We ran DFT (r2SCAN) on amorphous tantalum hafnium lanthanum aluminum oxide (Ta$_{0.33}$Hf$_{0.31}$La$_{0.3}$Al$_{0.06}$O$_{1.985}$) (remark: a learned potential made the glass) and found that its total dielectric constant (electronic + ionic) is 19.6. We ran DFT (r2SCAN) on amorphous Hf40La25Ta23Sr12 oxide (remark: a learned potential made the glass) and found that its total dielectric constant (electronic + ionic) is 18.7. When a-(Ti$_{0.74}$Si$_{0.26}$)O$_{2}$ is calculated with DFT (r2SCAN) (remark: a learned potential made the glass), the total dielectric constant (electronic + ionic) is 16.0. We ran DFT (r2SCAN) on amorphous Hf50Mg28Zr22 oxide (remark: a learned potential made the glass) and found that its total dielectric constant (electronic + ionic) is 18.2. When amorphous Si56B25Ge10Li9 oxide is calculated with DFT (r2SCAN) (remark: a learned potential made the glass), the total dielectric constant (electronic + ionic) is 4.30. We ran DFT (r2SCAN) on amorphous aluminum strontium oxide (Al$_{0.62}$Sr$_{0.38}$O$_{1.31}$) (remark: a learned potential made the glass) and found that its total dielectric constant (electronic + ionic) is 9.64. When amorphous Sb35Ge8Se57 is calculated with DFT (r2SCAN) (remark: a learned potential made the glass), the total dielectric constant (electronic + ionic) is 21.1. When amorphous tin zinc indium gallium oxide (Sn$_{0.41}$Zn$_{0.4}$In$_{0.11}$Ga$_{0.08}$O$_{1.505}$) is calculated with DFT (r2SCAN) (remark: a learned potential made the glass), the total dielectric constant (electronic + ionic) is 14.0.